At the HSE level, Ba<sub>2</sub>MnTeO<sub>6</sub> (Fm-3m) (remark: not the ground state; without LO-TO splitting) shows a highest zone-center phonon frequency of 719 cm-1.

At the DFT-LDA level, Hf3ZrRu4Sb4 (P-43m) shows a volume of 20.0 Å³/atom.

According to GGA-PBEsol, LiCuGa<sub>2</sub>SeS<sub>3</sub> (Cm) (remark: doubtful) has a mean electronic relative permittivity of 7.126 and a long-wavelength refractive index (mean over directions) of 2.669.

According to HSE, Ti<sub>2</sub>MnTl (P4/mmm) (remark: doubtful: it relaxed to a cell whose proportions differ from the given one's by over 8%) has a density of states within about 0.4 eV of the Fermi level of 0.368 states/eV per atom.